First-principles data

Within r2SCAN+rVV10, NaGe₂Si₄ [#63] is found to have a density of 3.35 g/cm³, an energy above competing phases of 100 meV/atom, a cohesive energy of 4.03 eV/atom and a states at Fermi level of 0.27 per eV per atom.